First-principles data

compound  symmetry  case  theory  substitutional energy [eV]
Mg3HgS4  Pmn21  Bi substituting for Mg (site 2 of 2), 1 in 12  PET-OMat-S (machine-learned potential)  3.31
Ir₂LaB₂N  I4/mmm, #139  Pb-for-Ir substitution (Pb_Ir), 1 in 10  HSE06  4.76